Computed values

According to GGA-PBEsol, rocksalt InSb has a density ρ of 7.147 g/cm³, an average nearest-neighbor distance of 3.018 Å, a cell length a of 6.036 Å and a Sb-site bond length averaged over the 6 nearest neighbours of 3.018 Å. In experiments on InSb (zincblende, F-43m), the density is 5780 kg/m³ (298 K).
According to r²SCAN, orthorhombic ordered TaSi₀.₅Ge₀.₅ in Immm, no. 71 has an E_form of -0.13 eV per atom.